- cubic Nb-Mo compound NbMo3 (No. 225): HSE06 hybrid DFT electronic DOS in a window of about ±0.2 eV centered on the Fermi energy 0.418 states/eV per atom, average vF 8.572 10⁵ m/s, shear modulus (VRH average) 114.9 GPa, isotropic Young's modulus in the Voigt–Reuss–Hill (VRH) scheme 301.0 GPa, elastic modulus C11 490.5 GPa, elastic modulus C12 151.4 GPa
- hexagonal Zr2CSi (No. 194): DFT (PBEsol) electronic DOS in a window of about ±0.2 eV centered on the Fermi energy 0.348 states/eV per atom
- CaCuO2 (P4/mmm), -1.5% uniaxial strain along [110]: WC electronic DOS in a window of about ±0.2 eV centered on the Fermi energy 0.174 states/eV per atom, average vF 6.744 10⁵ m/s
- orthorhombic iridium indium boride Ir2In2B (No. 71), at a pressure of 1.5 GPa: DFT (PBEsol) electronic DOS in a window of about ±0.2 eV centered on the Fermi energy 0.320 states/eV per atom
- anti-rutile dititanium nitride: DFT (PBEsol) electronic DOS in a window of about ±0.2 eV centered on the Fermi energy 0.482 states/eV per atom
- hexagonal TaS (tantalum monosulfide) (No. 194): DFT-LDA electronic DOS in a window of about ±0.2 eV centered on the Fermi energy 0.590 states/eV per atom, average vF 6.250 10⁵ m/s
- monoclinic Ni4TeS3 (No. 6), under uniaxial strain of +1.5% in the [100] direction: r²SCAN+rVV10+SOC electronic DOS in a window of about ±0.2 eV centered on the Fermi energy 0.706 states/eV per atom
- tetragonal Ba-Pd-Ga compound BaPdGa3 (No. 107): TM electronic DOS in a window of about ±0.2 eV centered on the Fermi energy 0.467 states/eV per atom
- La4Hg3Zn (P4/mmm), at 8 GPa: WC electronic DOS in a window of about ±0.2 eV centered on the Fermi energy 0.897 states/eV per atom
- rhombohedral niobium tantalum carbide NbTa2C2 (No. 166): DFT-LDA electronic DOS in a window of about ±0.2 eV centered on the Fermi energy 0.333 states/eV per atom
- tetragonal V-Ir-Rh compound VIr2Rh (No. 123), -2% (110) biaxial strain: optB88-vdW electronic DOS in a window of about ±0.2 eV centered on the Fermi energy 0.554 states/eV per atom, average vF 4.939 10⁵ m/s, E(ε) − E(0) 24.06 meV atom⁻¹, average in-plane normal stress (+ tensile, − compressive) -14.24 GPa
- tetragonal strontium gold arsenide SrAu2As2 (No. 139), in the unit cell of SrPd2As2: DFT (PBEsol) electronic DOS in a window of about ±0.2 eV centered on the Fermi energy 0.382 states/eV per atom